[r²SCAN on HSE06 geometries] wurtzite AlN, Ta_Al center, charge +1, spin 1/2, about Cs symmetry, nucleus: Al with 4 N at 1.87 to 1.91 Å, 3.03 Å from the atom with the most spin (remark: the isotropic part lacks core polarization): isotropic component of the aluminum-27 hyperfine interaction = 41.3 MHz, axial part b of the aluminum-27 hyperfine interaction (A∥ = A_iso + 2b) = 1.16 MHz
[PBEsol on HSE06 geometries] α-Al2O3 (R-3c), interstitial Ta, charge +2, spin 1/2, about Ci symmetry, nucleus: Al with 6 O at 1.80 to 2.00 Å, 2.91 Å from the atom with the most spin, mean of 2 alike (remark: this charge is never the stable one; the isotropic part lacks core polarization): isotropic component of the aluminum-27 hyperfine interaction = 15.9 MHz, axial part b of the aluminum-27 hyperfine interaction (A∥ = A_iso + 2b) = 0.73 MHz